Computed values

Q: What does DFT-HSE06 give for Cd(Ga) in monoclinic Ga2O3 (charge 0, spin 1/2, on the Ga site with 6 O at a mean 2.00 Å, about C1 symmetry, nucleus: O with 2 Ga at 1.80 to 1.81 Å and 1 Cd at 2.11 Å, 3.19 Å from the atom with the most spin)?
A: The net p spin on the atom (in its PAW sphere) is 0.042 electrons.

Task: estimate the HSE06 on r2SCAN geometries result for an O atom (bonded to 4 Zn at 1.97 to 2.04 Å) in amorphous In-Zn oxide (In:Zn = 1:5) (defect-free, quenched sample 4) (remark: such values missed their lab check; a learned potential made the glass).
Answer: quadrupole coupling C_Q of ¹⁷O 3.41 MHz

Task: estimate the DFT-PBEsol result for the band of the bend of OH bonded to Si (the lower in wavenumber of 2 such; 2 modes per cell) at the reacting site before the step O-Ru(C5H5)* + HCOOH → O-Ru(O2CH)* + CpH (earlier: RuCp2 binds at O-H and loses Cp as CpH) on hydroxylated α-cristobalite SiO2(101) (single silanols, 4.9 OH/nm²) (computational cell 1.6 nm² in area) (remark: such values missed their lab check in r2SCAN+rVV10).
Answer: harmonic wavenumber (intensity-weighted mean) 990 cm-1

Q: What does HSE06 on r2SCAN geometries give for an O atom (bonded to 3 In; 3.45 Å from the defect) at an O vacancy holding one H (charge -1; as H on metal; the missing O was bonded to 3 In and 1 Ga; nearest metals In at 1.9 Å, In at 2.0 Å, Ga at 2.1 Å, In at 2.7 Å and Ga at 3.7 Å) in amorphous In-Ga oxide (In:Ga = 3:1) (remark: such values missed their lab check; a learned potential made the glass; it may ionize in a larger cell; metals trap two of the electrons, and in HSE06 such forms are almost never as stable as charge +1; the sign means little, as η is near 1)?
A: The quadrupole coupling C_Q of ¹⁷O is -2.97 MHz.

Q: What does rev-vdW-DF2 give for the sublimation 1/2 Zn2(C9H18NO)2(Et)2(s) → ZnC11H23NO(g) (C9H18NO has SMILES CC1(C)CCCC(C)(C)N1[O-]) (molecular crystal, space group P-1, 1 formula unit per primitive cell, idealized ordered version of a disordered crystal) (remark: this method missed its lab check on differences between like compounds; this functional's sublimation energies depend on the pseudopotentials)?
A: The static sublimation energy (no vibrations) is 124.9 kJ/mol and the sublimation enthalpy at 298 K is 121.6 kJ/mol.

Task: estimate the HSE06 on r2SCAN+rVV10 geometries result for Lu-substituted polar orthorhombic ZrO2 with Lu on 6.25% of cation sites and 1.56% of the O sites vacant to compensate it (ε_xx = ε_yy = 0% referred to the polar phase's (001) plane, this phase's own lowest-energy orientation, one SQS realization, Zr30Lu2O63) (remark: not checked against measurements).
Answer: calculated band gap (counting any defect levels) 4.85 eV

Task: estimate the r2SCAN+rVV10 result for Ca-substituted polar orthorhombic Hf0.75Zr0.25O2 with Ca on 6.25% of cation sites and 3.12% of the O sites vacant to compensate it (mechanically free, single SQS configuration Hf23Zr7Ca2O62, uniform polarization flip, spacer layers turn polar and polar layers turn into spacers).
Answer: volume per cation site (at the transition state) 33.69 Å³ and calculated band gap (at the transition state) 4.13 eV

Q: What does r2SCAN with half a core hole give for an O atom (neighbours Zn at 1.86 Å (which has 4 O), Zn at 2.01 Å (5 O), In at 2.12 Å (5 O), In at 2.27 Å (5 O); 2.72 Å from the defect) at an O vacancy (charge 0; the missing O was bonded to 2 In and 2 Zn; nearest metals In at 1.6 Å, Zn at 1.9 Å, In at 2.2 Å, Zn at 2.7 Å and In at 3.8 Å) in amorphous In-Zn oxide (In:Zn = 5:1) (remark: such values missed their lab check; a learned potential made the glass; it may ionize in a larger cell)?
A: The shift of the onset of the O K-edge absorption (relative to the same atom without the defect) is -0.10 eV and the shift of the centroid of the O K-edge absorption (relative to the same atom without the defect) is -0.13 eV.